Crystal, Space group, Method, Remark, Magnetic moment [μ_B/atom]
NiScAlO4, P4122, r2SCAN+U, -, 0.00
GaIr, P2_13, r²SCAN, -, 0.00
CsO6Ti3, C2/m, PBEsol, the magnetic order is undecided, 0.10
SrPrInS4, Pnma, r2SCAN+rVV10, 4f moments left out, 0.00
As6CdHfO24Sc4, Cm, r²SCAN, -, 0.00
BiCs4KO3Ta, Cmc2_1, r2SCAN+rVV10, -, 0.00
PbSe3Sr3Te, Pm-3m, r2SCAN+rVV10, -, 0.00
SrSnAs2, R-3m, r²SCAN, -, 0.00
GaNi4Si7, P-43m, LDA, -, 0.00
Ba2Bi2O5, P2_1/c, r²SCAN, -, 0.00
davemaoite (CaO3Si), Pm-3m, r²SCAN, -, 0.00
Cu2MgNa2Se6Si2, C2, r2SCAN+rVV10, -, 0.00